Computed values

formula, symmetry, case, experiment, method, remark, result
tetragonal ruthenia, "P4_2/mnm, no. 136", -0.5% biaxial strain in the (110) plane, -, MS-B86bl, -, density of states N(E) averaged over approximately EF ± 0.2 eV 0.493 states/eV per atom; E_strained − E_unstrained 1.276 meV atom⁻¹; mean in-plane stress σ∥ (positive = tensile) -3.333 GPa
orthorhombic CdEu, "Pnma, no. 62", -, -, r²SCAN, -, density of states N(E) averaged over approximately EF ± 0.4 eV 2.588 states/eV per atom; spin polarization around the Fermi energy 74.06 %; Voigt–Reuss–Hill shear modulus 11.05 GPa; E_VRH 29.25 GPa; largest local magnetic moment (spin contribution) 7.097 μ_B; ν (Hill average) 0.323
Mg4MnSTe4, I-4, -, -, r²SCAN, -, ΔHf -1.1 eV atom⁻¹
Mn3CdGe2, P6/mmm, -, -, SevenNet-0 (machine-learned potential), without LO-TO splitting, top zone-centre optical mode 294 cm-1
orthorhombic iridium(IV) fluoride, "Fdd2, no. 43", at 7.5 GPa, -, r²SCAN, -, average volume per atom 11 Å³/atom
rhombohedral Al2In4P3Sb2As, "R3, no. 146", "-2.25% biaxial strain in the (10-10) plane, other dimensions held", -, vdW-DF2, -, E_strained − E_unstrained 10.25 meV atom⁻¹; mean in-plane stress σ∥ (positive = tensile) -2.544 GPa
CBr3F, Pnma, at 3 GPa, -, rVV10, -, lowest optical-branch frequency at the BZ center (negative for an imaginary mode) 30.35 cm-1
orthorhombic GaAl4NP4, "Imm2, no. 44", +2% uniaxial strain along [001], -, HSE06@PBE, -, calculated VBM–CBM gap 1.3 eV
monoclinic SnSi7C2, "Cm, no. 8", +0.8% biaxial strain in the (001) plane, -, r²SCAN, -, calculated VBM–CBM gap 0.0 eV
triclinic C14H10N4O4, "P-1, no. 2", -0.8% uniaxial strain along [100], -, HSE06+D3(BJ), -, calculated min. direct gap 4.248 eV
tetragonal Au6Si, "P4/mmm, no. 123", -, -, r²SCAN, -, incompressibility 144 GPa
orthorhombic LuCa3NP2, "Immm, no. 71", -, -, r²SCAN, -, ΔHf -1.4 eV atom⁻¹
rhombohedral lanthanum gallium oxide, "R-3c, no. 167", -, -, mBJ, doubtful, direction-averaged hole mass mh (harmonic mean) 1.484 m_e
tetragonal NbSi5C6, "P-4m2, no. 115", -, -, PBEsol, -, average volume per atom 11 Å³/atom
tetragonal In3Ir4Ti, "I4/mmm, no. 139", -, -, MACE-MPA-0 (machine-learned potential), -, lowest optical-branch frequency at the BZ center (negative for an imaginary mode) 61.67 cm-1
rhodochrosite (manganous carbonate), "R-3c, no. 167", -2% uniaxial strain along [0001], "unstrained MnCO3 (calcite, R-3c): ordered moment = 5 μB (for Mn)", PBEsol, -, largest local magnetic moment (spin contribution) 4.446 μ_B; E_strained − E_unstrained 1.303 meV atom⁻¹; uniaxial stress σ (positive in tension) -1.773 GPa
orthorhombic In3GaP2Bi2, "Amm2, no. 38", -, -, MACE-MPA-0 (machine-learned potential), -, Voigt–Reuss–Hill shear modulus 12.50 GPa; E_VRH 34.30 GPa; ν (Hill average) 0.372; polycrystalline longitudinal elastic wave velocity vl 3.210 km/s; vt (polycrystal) 1.450 km/s; Debye characteristic temperature from elastic data 154.6 K
tetragonal NpAsSe, "P4/nmm, no. 129", -, -, LDA, -, density of states N(E) averaged over approximately EF ± 0.2 eV 2.125 states/eV per atom; spin polarization around the Fermi energy 90.59 %; largest local magnetic moment (spin contribution) 3.281 μ_B
monoclinic Sn2CdPbS4, "P2/m, no. 10", -, -, r²SCAN, -, average distance from the S site to its 6 nearest neighbors 2.887 Å
trigonal CuNaBrI, "P3m1, no. 156", on the lattice of AgCuBrI, -, PBEsol, without LO-TO splitting, top zone-centre optical mode 219 cm-1
rhombohedral AlY3Te6, "R-3, no. 148", on the lattice of Sc3AlTe6, -, r²SCAN, -, average nearest-neighbour interatomic distance 2.833 Å; average distance from the Y site to its first coordination shell 3.050 Å
trigonal MnTl2F6, "P-3m1, no. 164", -, -, r²SCAN, -, ΔHf -2.5 eV atom⁻¹
rhombohedral Ga2In2AsSb3, "R-3m, no. 166", -0.75% uniaxial strain along [0001], -, HSE06, -, calculated VBM–CBM gap 0.0 eV
SrAuO2, Cmmm, -, -, SevenNet-0 (machine-learned potential), -, ΔHf -1.5 eV atom⁻¹
monoclinic HgCdMg4S6, "P2/m, no. 10", -, -, HSE06, -, D_calc 4.476 g cm⁻³; average nearest-neighbour interatomic distance 2.628 Å; lattice parameter along the a axis 6.488 Å; lattice parameter b 3.748 Å; c-axis length 9.195 Å; β angle of the conventional unit cell 90.09 deg
monoclinic Sc5RbTe4Se4, "Cm, no. 8", "+3.6% biaxial strain in the (001) plane, other dimensions held", -, r²SCAN, -, E_strained − E_unstrained 19.64 meV atom⁻¹; mean in-plane stress σ∥ (positive = tensile) 2.872 GPa
orthorhombic Zn2PbO3, "Immm, no. 71", on the lattice of BaZn2O3, -, HSE06, -, incompressibility 108 GPa
orthorhombic PtLuCd2, "Cmcm, no. 63", on the lattice of Cd2LaPt, -, HSE06, -, calculated VBM–CBM gap 0.0 eV
Sc4ZrNi5, P4/mmm, +3% shear strain between [001] and [100], -, PBEsol, -, density of states N(E) averaged over approximately EF ± 0.2 eV 0.811 states/eV per atom; E_strained − E_unstrained 2.249 meV atom⁻¹; τ_shear 1.532 GPa
cubic SnCd3Te4, "Pm-3m, no. 221", -, -, PBEsol, -, average volume per atom 28 Å³/atom
tetragonal Al3W, "I4/mmm, no. 139", -, -, GW (G0W0@PBE), -, density of states N(E) averaged over approximately EF ± 0.2 eV 0.659 states/eV per atom; avg. Fermi velocity vF 4.107 10⁵ m/s
cubic AuRu4Ta, "F-43m, no. 216", -, -, MACE-MPA-0 (machine-learned potential), -, lowest optical-branch frequency at the BZ center (negative for an imaginary mode) -70.32 cm-1